Simulation summary

LAK on r2SCAN geometries gives an In atom (bonded to 6 O; 3.30 Å from the defect) at an O vacancy holding two H (charge +2; as one H on metal and a hydroxyl; the missing O was bonded to 2 In and 2 Zn; nearest metals Zn at 1.9 Å, In at 2.4 Å, Zn at 2.7 Å, In at 2.7 Å and Zn at 3.1 Å) in In-Zn-O in the amorphous phase (In:Zn at. ratio 1:2) (remark: such values missed their lab check, which had only other elements; a learned potential made the glass) a quadrupole coupling C_Q of ¹¹⁵In of 174 MHz.

PBEsol on r2SCAN+rVV10 geometries gives a ferroelectric Pca2_1 Hf$_{0.5}$Zr$_{0.5}$O$_2$(001) film sandwiched between Ti-terminated TiN(111) electrodes under short-circuit conditions (8 cation planes thick, ordered alloy, rock-salt TiN strained to fit the film, single domain, polarization counted from cubic fluorite, with Si in place of all the outermost cations at its top interface, at the top electrode) (remark: the same calculation in r2SCAN+rVV10 missed its lab check; an interface reacted; includes any change in the interface's bonding) a change in the electron barrier on polarization switching (pointing away from the electrode minus toward it) of 1.05 eV.

optB88-vdW on rev-vdW-DF2 geometries gives an ordered monolayer of the thiol C10H5F17S (R-SH → RS* + H*, R = 1H,1H,2H,2H-perfluorodecyl, H* on a surface anion) on bare AlN(10$\bar{1}$0) surface (3.24 molecules per nm², 1 per cell) (remark: this kind of calculation missed its lab check; such changes were mostly too negative) a change in work function on coating (the step in the vacuum level, with no band bending) of 0.66 eV.

rev-vdW-DF2 predicts that the band of the Si-O stretch of OH bonded to Hf and Si (one mode per cell) at the reacting site after the step Hf-O-H* + ZrCl4 → Hf-O-ZrCl3* + HCl (earlier: HfCl4 binds at O-H and loses Cl as HCl, then H2O replaces the grafted group's Cl with OH, releasing HCl (three times)) on α-cristobalite SiO2(101) with 4.9 single silanols per nm² (1.6 nm² cell) (remark: not checked against measurements; the product may have lower forms; less sure, as it couples to atoms that were held) has an infrared intensity (per cell, field normal to the surface) of 5.6 km/mol.

r2SCAN ΔSCF on HSE06 geometries gives an O atom (bonded to 2 Si at 1.70 to 1.73 Å and 1 Zr at 2.31 Å; 3.8 Å from the defect's centre; 0.2 Å into the amorphous ZrO2 from the interface) at an O vacancy (charge +2; 3.1 Å into the amorphous SiO2 from the interface) in a stack of all-amorphous ZrO$_2$-on-SiO$_2$ stack (remark: atoms' shifts narrowly missed their lab check; one small model of the interface) a core-level O 1s binding-energy shift (relative to the same atom without the defect) of 1.81 eV.

DFT-HSE06 gives a complex of a substitutional As dopant and a substitutional Mg dopant in cubic diamond (carbon) (charge 0, spin 1/2, about C3v symmetry, nucleus: C with 3 C at 1.48 to 1.57 Å and 1 Mg at 1.82 Å, 2.48 Å from the atom with the most spin, mean of 3 alike) an isotropic ¹³C hyperfine coupling a of 50.7 MHz, an axial ¹³C hyperfine coupling b (A∥ = a + 2b) of 17.2 MHz, a net spin on the atom (in its Voronoi cell) of 0.137 electrons, a net s spin on the atom (in its PAW sphere) of 0.010 electrons and a net p spin on the atom (in its PAW sphere) of 0.091 electrons.

DFT-HSE06 predicts that a regular Hf-O bond near the interface of HfO2 on Si(001) (1.7 Å into the amorphous HfO2 from interface 1, the upper (001) face of Si against HfO2, total charge 0, reaction: Hf-O + NH3 → Hf-NH2 + H-O) (remark: one path at one site in one model; the bonds that change differ from those named; not checked against measurements) has a forward barrier of 1.51 eV, a reverse barrier of 0.43 eV and a reaction energy (final less initial state) of 1.08 eV.

rev-vdW-DF2 gives single Ta atom on suspended single-layer 1H-NbS$_2$ with one V_S in the top face (remark: the same calculation in r2SCAN+rVV10 missed its lab check; at its deepest site the atom has taken the place of one Nb, which it pushed off) a binding energy (at its deepest site, against the free atom, positive if bound) of 7.43 eV, an energy relative to bulk Ta (at its deepest site) of 0.83 eV and an energy relative to an adatom on the pristine sheet (at its deepest site) of 0.49 eV.

PBEsol on HSE06 geometries gives a complex of a substitutional C impurity at the Al site and a substitutional Cl impurity at the O site in α-alumina (charge +1, spin 1/2, about C1 symmetry, nucleus: Cl with 3 Al at 2.13 to 2.27 Å and 1 C at 2.39 Å, part of the defect, 2.39 Å from the atom with the most spin) (remark: the isotropic part lacks core polarization; in a test radical the isotropic part was over 25% off the all-electron value) an isotropic ³⁵Cl hyperfine coupling a of 60.8 MHz and an axial ³⁵Cl hyperfine coupling b (A∥ = a + 2b) of 6.97 MHz.

r2SCAN on r2SCAN+rVV10 geometries gives the adsorbed product of the step OH* + N2H4 → NHNH2* + H2O on hydroxylated rutile SnO2(110), with 4.7 terminal OH and 4.7 bridging OH per nm² (coverage 0.78 per nm²) (remark: the product may have lower forms) a shift of the vacuum level by the adsorbate (relative to the adsorbate-free surface) of -0.47 eV.

r2SCAN molecular dynamics gives a recoiling Te atom in Sb2Te3 (tetradymite structure, bonded to 6 Sb, 140-atom cell at 0 K, at r2SCAN+rVV10's lattice, kicked about 3° off [11-20], 45° from pointing at a bonded neighbour, on a line that passes 0.2 Å from the Te atom 4.3 Å ahead, one trajectory after a recoil of 22.6 eV) a potential energy over the perfect crystal's (at 882.11 fs) of 9.00 eV and a potential energy over the perfect crystal's (at 1324.61 fs) of 7.99 eV.

DFT-r2SCAN predicts that an O atom (bonded to 3 In; to 4 In without the defect; 1.76 Å from the defect) at an O vacancy (charge +2; the missing O was bonded to 3 In; nearest metals In at 1.9 Å, In at 2.1 Å, In at 3.0 Å, In at 3.6 Å and In at 3.7 Å) in In-Zn-O in the amorphous phase (In:Zn at. ratio 5:1) (remark: such values missed their lab check; a learned potential made the glass; includes a lasting rearrangement of the glass) has a quadrupole coupling C_Q of ¹⁷O of 6.10 MHz and a field-gradient asymmetry η of 0.38.

LAK on r2SCAN geometries gives a Ga atom (bonded to 4 O; 3.07 Å from the defect) at an O vacancy holding one H (charge -1; as H on metal; the missing O was bonded to 1 Ga and 3 Zn; nearest metals Zn at 1.8 Å, Zn at 1.9 Å, Zn at 1.9 Å, Ga at 2.3 Å and Zn at 3.2 Å) in Ga-Zn-O in the amorphous phase (Ga:Zn at. ratio 1:2) (remark: such values missed their lab check; a learned potential made the glass; metals trap two of the electrons, and in HSE06 such forms are almost never as stable as charge +1; the sign means little, as η is near 1) a quadrupole coupling C_Q of ⁷¹Ga of 7.1 MHz.

optB88-vdW on rev-vdW-DF2 geometries gives an ordered monolayer of the phosphonic acid C12H27O3P (R-PO(OH)2 → RPO3* + H2, R = dodecyl) on unmodified silver (111) (3.97 molecules per nm², 2 per cell) (remark: this kind of calculation missed its lab check; such changes were mostly too negative; noisy by about 0.05 eV) a change in work function on coating of 0.57 eV.

DD-PBE0 on HSE06 geometries gives a substitutional Ni impurity at the La site in A-type lanthanum oxide (charge -2, spin 1/2, about C1 symmetry, nucleus: O with 1 Ni at 2.10 Å and 5 La at 2.58 to 2.84 Å, 2.1 Å from the atom with the most spin) an isotropic ¹⁷O hyperfine coupling a of -29.4 MHz, an axial ¹⁷O hyperfine coupling b (A∥ = a + 2b) of -7.97 MHz, a quadrupole coupling eQVzz/h of ¹⁷O of -1.62 MHz and a net spin on the atom (in its Voronoi cell) of 0.041 electrons.

rev-vdW-DF2 gives the reaction Hf(N(CH3)2)2Cp(NH)* → Hf(N(CH3)2)2CpN* + H* on Hf/N-terminated HfN(100) (remark: this method puts whole depositions too far uphill) a reaction energy (each species adsorbed separately) of 0.43 eV.